{"formula": "InSbTe3", "sg": "R3m", "xc": "GW (G₀W₀@HSE06)", "calculated Eg [eV]": 0.33}
{"formula": "Li2Pt3S4", "sg": "P21/c", "xc": "DFT (r2SCAN)", "average atomic basin volume of lithium from Bader analysis [Å³]": 3.4, "average atomic basin volume of platinum from Bader analysis [Å³]": 20.3, "average atomic basin volume of sulfur from Bader analysis [Å³]": 19.7}
{"formula": "Sn4Mg3La2", "sg": "Cmce, no. 64", "case": "119Sn Mössbauer spectroscopy", "xc": "DFT (r2SCAN)", "⟨δ⟩ relative to CaSnO3 or SnO2 [mm/s]": 2.08}
{"formula": "SbS2O8", "sg": "P-3m1, no. 164", "xc": "r2SCAN+rVV10", "n(O 2p) per atom summed over filled states": 4.8, "centroid of the occupied O 2p PDOS (EF = 0) [eV]": -4.50}
{"formula": "Cs2UHfS6", "sg": "R-3m", "xc": "r2SCAN+rVV10", "average atomic basin volume of cesium from Bader analysis [Å³]": 35.3, "average atomic basin volume of uranium from Bader analysis [Å³]": 17.3, "average atomic basin volume of hafnium from Bader analysis [Å³]": 12.4, "average atomic basin volume of sulfur from Bader analysis [Å³]": 30.3}
{"formula": "Ni2La4C5", "sg": "Pmm2, no. 25", "xc": "DFT (r2SCAN)", "dNN(C–C) [angstrom]": 1.36, "minimum nickel–carbon bond distance d_min [angstrom]": 2.00, "minimum lanthanum–carbon bond distance d_min [angstrom]": 2.53}
{"formula": "CsCuCo2Cl6", "sg": "C2/c", "xc": "r2SCAN+U+rVV10", "E above hull [meV per atom]": 56, "ρ [g/cm^3]": 3.51}
{"formula": "PdSe2I6", "sg": "P-1, no. 2", "xc": "r2SCAN+rVV10", "formation energy from the elements [eV/atom]": -0.08}
{"formula": "CsCrO3F", "sg": "Cc", "xc": "DFT (r2SCAN)", "mean Bader charge on cesium atoms [e]": 0.94, "mean Bader charge on chromium atoms [e]": 2.20, "mean Bader charge on oxygen atoms [e]": -0.83, "mean Bader charge on fluorine atoms [e]": -0.65}
{"formula": "SnTi4N2Se", "sg": "P-6m2, no. 187", "xc": "DFT (r2SCAN)", "calculated band-gap energy (incl. SOC) [eV]": 0.00}
{"formula": "CaMgZnGa2", "sg": "I-4m2", "xc": "DFT (r2SCAN)", "position of the reflectivity dip [nm]": 410, "reflectivity at the dip [%]": 44}
{"formula": "AuNiBa4", "sg": "C2/c, no. 15", "xc": "DFT (r2SCAN)", "N(EF) with SOC [per eV per atom]": 0.85}